Computed values

Within r2SCAN, cubic ThRu4Sb12 (Im-3) is found to have a density of 8.61 g/cm³, an energy above competing phases of -11 meV/atom and a cohesive energy of 4.00 eV/atom.

trigonal Sr2PbF6 (P-3m1) was studied in r2SCAN, where its density equals 5.53 g/cm³, its energy above competing phases equals 1 meV/atom and its cohesive energy equals 4.98 eV/atom.

tetragonal Cu2BrCl (P-4m2) was studied in r²SCAN+rVV10, where its density equals 4.92 g/cm³, its energy above competing phases equals 19 meV/atom and its cohesive energy equals 3.20 eV/atom.

Within r²SCAN+rVV10, monoclinic Li2MgSiSe4 (P21/c) is found to have a density of 3.29 g/cm³, an energy above competing phases of 31 meV/atom and a cohesive energy of 3.68 eV/atom.